crystal & case & method & remark & reaction energy [eV] \\
\hline
a Si dangling bond (backed by three Si) near the interface of HfO2 on Si(001) & 0.6 Å into the Si from interface 1, the upper (001) face of Si against HfO2, total charge 0, reaction: Si-H + HF → Si-F + H2 & HISS & one path at one site in one model; an end point may not be fully relaxed; the path dips below its end; not checked against measurements & -0.40 \\